Ge3As2P in C2/m by vdW-DF2 -> hole effective mass m_h* harmonically averaged over directions 0.274 m0